{"formula": "D019 WCo3", "sg": "P63/mmc, no. 194", "case": "-2% equibiaxial strain in (0001)", "xc": "DFT-r2SCAN", "density of states within about 0.2 eV of the Fermi level [states/eV per atom]": 0.570, "spin polarisation near the Fermi level [%]": 13.32, "largest spin moment on one atom [μB]": 0.742, "energy relative to the unstrained cell [meV/atom]": 19.27, "mean in-plane stress, positive in tension [GPa]": -14.27}
{"formula": "MgPb2Sn2Se5", "sg": "Imm2, no. 44", "xc": "M06-SX", "calculated band gap [eV]": 0.48}
{"formula": "alpha-N", "sg": "Pa-3, no. 205", "xc": "HSE06+D3", "remark": "doubtful: two programs disagree under rev-vdW-DF2", "volume [Å³ per atom]": 21.3}
{"formula": "KAlSbH", "sg": "R3m, no. 160", "case": "+1% equibiaxial strain in (0001)", "xc": "DFT-PBEsol", "energy relative to the unstrained cell [meV/atom]": 1.261, "mean in-plane stress, positive in tension [GPa]": 0.816}
{"formula": "Rb2AgBi", "sg": "Cmcm, no. 63", "xc": "DFT-HSE06", "lowest optical phonon at the zone centre (negative if imaginary) [cm⁻¹]": 37.04}
{"formula": "Ta2CoAl3", "sg": "R-3m, no. 166", "xc": "DFT-r2SCAN", "energy of formation [eV per atom]": -0.42}
{"formula": "CaBiPO6", "sg": "P312, no. 149", "xc": "TASK", "hole mass (harmonic mean over directions) [m_e]": 4.204}
{"formula": "Ba2Lu2O5", "sg": "P4/mmm", "case": "at 4 GPa", "xc": "HSE06+BSE", "refractive index at 589 nm with excitons": 2.069}